Computed values

tetragonal Ge1 Hf1 O4 in P-4m2, no. 115 | GGA-PBE (remark: doubtful: the cell is unstable against strain in DFT) | elastic stiffness coefficient c11: 238.2 GPa | elastic stiffness coefficient c12: 253.2 GPa | elastic stiffness coefficient c13: 72.19 GPa | elastic stiffness coefficient c33: 175.1 GPa | elastic stiffness coefficient c44: -2627 GPa
rhombohedral Bi1 Br1 Mg2 in R3m, no. 160 | DFT-LDA (remark: doubtful) | elastic stiffness coefficient c11: 46.35 GPa | elastic stiffness coefficient c12: 36.84 GPa | elastic stiffness coefficient c13: 13.09 GPa | elastic stiffness coefficient c33: 11.44 GPa | elastic stiffness coefficient c44: 7.73 GPa
LaBeSbO in P4/nmm | GGA-PBE (remark: doubtful: the cell is unstable against strain in DFT) | elastic stiffness coefficient c11: 149.8 GPa | elastic stiffness coefficient c12: 32.81 GPa | elastic stiffness coefficient c13: 39.85 GPa | elastic stiffness coefficient c33: 82.96 GPa | elastic stiffness coefficient c44: -26.72 GPa
trigonal As2 Mg3 in P-3m1, no. 164, at the lattice parameters of Mg3Sb2 | GGA-PBEsol | elastic stiffness coefficient c11: 48.06 GPa | elastic stiffness coefficient c12: 14.65 GPa | elastic stiffness coefficient c13: 3.10 GPa | elastic stiffness coefficient c33: 45.70 GPa | elastic stiffness coefficient c44: 0.21 GPa
FePt in Pm-3m | PET-OMat-S (machine-learned potential) (remark: not the ground state) | elastic stiffness coefficient c11: 72.15 GPa | elastic stiffness coefficient c12: 236.0 GPa | elastic stiffness coefficient c44: 98.32 GPa
cubic Ge1 Ti1 in F-43m, no. 216 | r²SCAN (remark: doubtful: the cell is unstable against strain in DFT) | elastic stiffness coefficient c11: 63.02 GPa | elastic stiffness coefficient c12: 68.33 GPa | elastic stiffness coefficient c44: -3.22 GPa
hexagonal As1 Cu3 in P63/mmc, no. 194 | GGA-PBEsol (remark: doubtful: the cell is unstable against strain in DFT) | elastic stiffness coefficient c11: 54.30 GPa | elastic stiffness coefficient c12: 249.6 GPa | elastic stiffness coefficient c13: 69.16 GPa | elastic stiffness coefficient c33: 244.2 GPa | elastic stiffness coefficient c44: 19.09 GPa
cubic Fe1 Pd2 Pt1 in F-43m, no. 216 | SevenNet-0 (machine-learned potential) | elastic stiffness coefficient c11: 163.9 GPa | elastic stiffness coefficient c12: 189.5 GPa | elastic stiffness coefficient c44: 62.71 GPa
tetragonal Al1 O8 Ti2 V1 in I-4, no. 82 | PET-MAD-S 1.6 (machine-learned potential) | elastic stiffness coefficient c11: 431.4 GPa | elastic stiffness coefficient c12: 176.1 GPa | elastic stiffness coefficient c13: 104.4 GPa | elastic stiffness coefficient c33: 197.8 GPa | elastic stiffness coefficient c44: -32.65 GPa
hexagonal Au1 Rb5 Se3 in P-62m, no. 189, at the lattice parameters of Rb5AgSe3 | GGA-PBE | elastic stiffness coefficient c11: 22.19 GPa | elastic stiffness coefficient c12: 18.29 GPa | elastic stiffness coefficient c13: 0.68 GPa | elastic stiffness coefficient c33: 21.31 GPa | elastic stiffness coefficient c44: -2.18 GPa
CrReS6 in P4/m | MACE-MPA-0 (machine-learned potential) | elastic stiffness coefficient c11: 118.8 GPa | elastic stiffness coefficient c12: 38.76 GPa | elastic stiffness coefficient c13: 49.36 GPa | elastic stiffness coefficient c33: 264.3 GPa | elastic stiffness coefficient c44: -10.63 GPa
RuIrNiAl in R3m | SevenNet-l3i5 (machine-learned potential) | elastic stiffness coefficient c11: 289.0 GPa | elastic stiffness coefficient c12: 217.1 GPa | elastic stiffness coefficient c13: 102.8 GPa | elastic stiffness coefficient c33: 360.4 GPa | elastic stiffness coefficient c44: 19.48 GPa
hexagonal Ba1 S3 Sn1 in P63/mmc, no. 194 | PET-OMAD-S (machine-learned potential) | elastic stiffness coefficient c11: 81.19 GPa | elastic stiffness coefficient c12: 26.25 GPa | elastic stiffness coefficient c13: 11.48 GPa | elastic stiffness coefficient c33: 100.6 GPa | elastic stiffness coefficient c44: -54.60 GPa
Li2O in Pn-3m | r²SCAN (remark: doubtful: the cell is unstable against strain in DFT) | elastic stiffness coefficient c11: 47.97 GPa | elastic stiffness coefficient c12: 57.35 GPa | elastic stiffness coefficient c44: 34.95 GPa
rhombohedral Ga1 Sb1 Se2 Te1 in R3m, no. 160 | DFT-LDA (remark: doubtful: the cell is unstable against strain in DFT) | elastic stiffness coefficient c11: 80.59 GPa | elastic stiffness coefficient c12: 49.56 GPa | elastic stiffness coefficient c13: 36.33 GPa | elastic stiffness coefficient c33: 55.10 GPa | elastic stiffness coefficient c44: -0.84 GPa
rhombohedral Cu1 F4 Sc1 in R-3m, no. 166 | SevenNet-0 (machine-learned potential) | elastic stiffness coefficient c11: 120.4 GPa | elastic stiffness coefficient c12: 72.96 GPa | elastic stiffness coefficient c13: 47.57 GPa | elastic stiffness coefficient c33: 81.97 GPa | elastic stiffness coefficient c44: -122.0 GPa
rhombohedral Nb2 Ru3 in R-3m, no. 166 | PET-OMat-S (machine-learned potential) | elastic stiffness coefficient c11: 298.9 GPa | elastic stiffness coefficient c12: 210.3 GPa | elastic stiffness coefficient c13: 159.3 GPa | elastic stiffness coefficient c33: 383.0 GPa | elastic stiffness coefficient c44: -14.64 GPa
trigonal Bi2 S2 Se1 in P-3m1, no. 164 | PET-OMat-S+D3(BJ) (machine-learned potential) (remark: doubtful: the cell is unstable against strain in DFT) | elastic stiffness coefficient c11: 18.66 GPa | elastic stiffness coefficient c12: 26.82 GPa | elastic stiffness coefficient c13: 17.15 GPa | elastic stiffness coefficient c33: 42.50 GPa | elastic stiffness coefficient c44: -14.52 GPa
cubic Cu1 Mo1 Ti1 in F-43m, no. 216 | EAM (force field) | elastic stiffness coefficient c11: 93.12 GPa | elastic stiffness coefficient c12: 97.03 GPa | elastic stiffness coefficient c44: -4.26 GPa
trigonal Cd1 Mg2 Sb2 in P-3m1, no. 164 | MACE-MPA-0 (machine-learned potential) | elastic stiffness coefficient c11: 51.55 GPa | elastic stiffness coefficient c12: 38.45 GPa | elastic stiffness coefficient c13: 26.40 GPa | elastic stiffness coefficient c33: 59.25 GPa | elastic stiffness coefficient c44: 4.20 GPa
fluorite-type ZrH2 | r²SCAN (remark: doubtful: the cell is unstable against strain in DFT) | elastic stiffness coefficient c11: 77.15 GPa | elastic stiffness coefficient c12: 170.4 GPa | elastic stiffness coefficient c44: -48.53 GPa
cubic C1 Hg3 Sc1 in Pm-3m, no. 221 | PET-OMat-S (machine-learned potential) | elastic stiffness coefficient c11: 43.53 GPa | elastic stiffness coefficient c12: 65.49 GPa | elastic stiffness coefficient c44: 7.66 GPa
tetragonal Fe2 Li1 O4 Sc1 in P4/mmm, no. 123 | PET-OMat-S (machine-learned potential) | elastic stiffness coefficient c11: 290.2 GPa | elastic stiffness coefficient c12: 167.6 GPa | elastic stiffness coefficient c13: 5.72 GPa | elastic stiffness coefficient c33: 134.7 GPa | elastic stiffness coefficient c44: -395.4 GPa
cubic Al1 Ni2 Ru1 in Fm-3m, no. 225 | PET-OMat-S (machine-learned potential) | elastic stiffness coefficient c11: 155.9 GPa | elastic stiffness coefficient c12: 216.7 GPa | elastic stiffness coefficient c44: 97.48 GPa
cubic Ag1 Mn1 Si1 in F-43m, no. 216 | SevenNet-l3i5 (machine-learned potential) | elastic stiffness coefficient c11: 88.24 GPa | elastic stiffness coefficient c12: 91.86 GPa | elastic stiffness coefficient c44: -4.63 GPa
trigonal Al4 Mo1 Pt2 Ru2 in P3m1, no. 156 | PET-OMat-S (machine-learned potential) | elastic stiffness coefficient c11: 153.0 GPa | elastic stiffness coefficient c12: 146.1 GPa | elastic stiffness coefficient c13: 129.4 GPa | elastic stiffness coefficient c33: 190.4 GPa | elastic stiffness coefficient c44: 31.73 GPa
rhombohedral As2 B1 In4 P3 in R3m, no. 160 | PET-OMat-S (machine-learned potential) | elastic stiffness coefficient c11: 64.70 GPa | elastic stiffness coefficient c12: 65.52 GPa | elastic stiffness coefficient c13: 35.99 GPa | elastic stiffness coefficient c33: 131.7 GPa | elastic stiffness coefficient c44: 26.18 GPa
tetragonal Al3 Co1 in P4/mmm, no. 123 | PET-OMat-S (machine-learned potential) | elastic stiffness coefficient c11: 95.20 GPa | elastic stiffness coefficient c12: 130.6 GPa | elastic stiffness coefficient c13: 108.4 GPa | elastic stiffness coefficient c33: 168.4 GPa | elastic stiffness coefficient c44: 70.93 GPa
rhombohedral K1 Li1 Nb2 O6 in R3, no. 146 | GGA-PBE (remark: doubtful: the cell is unstable against strain in DFT) | elastic stiffness coefficient c11: 147.9 GPa | elastic stiffness coefficient c12: 40.02 GPa | elastic stiffness coefficient c13: 26.43 GPa | elastic stiffness coefficient c33: 163.2 GPa | elastic stiffness coefficient c44: -47.09 GPa
cubic Al3 Y1 in Fm-3m, no. 225 | SevenNet-0 (machine-learned potential) (remark: doubtful: the cell is unstable against strain in DFT) | elastic stiffness coefficient c11: 74.53 GPa | elastic stiffness coefficient c12: 77.43 GPa | elastic stiffness coefficient c44: 9.73 GPa
BiAlSe2Te in R3m | PET-MAD-S 1.6+D3(BJ) (machine-learned potential) | elastic stiffness coefficient c11: 47.86 GPa | elastic stiffness coefficient c12: 67.19 GPa | elastic stiffness coefficient c13: 17.28 GPa | elastic stiffness coefficient c33: 30.18 GPa | elastic stiffness coefficient c44: 5.63 GPa
trigonal Co2 Cu3 Ni1 in P-3m1, no. 164 | EAM (force field) | elastic stiffness coefficient c11: 202.4 GPa | elastic stiffness coefficient c12: 83.35 GPa | elastic stiffness coefficient c13: 47.71 GPa | elastic stiffness coefficient c33: 239.2 GPa | elastic stiffness coefficient c44: 24.29 GPa